Simulation summary

Q: What does rev-vdW-DF2 give for Al(CH$_{3}$) adsorbed on the Rh(100) surface?
A: The shortest Al-Rh distance (adsorbate Al, surface Rh) is 2.56 Å, the intra-adsorbate Al–C bond length is 1.96 Å and the intra-adsorbate C–H bond length is 1.10 Å.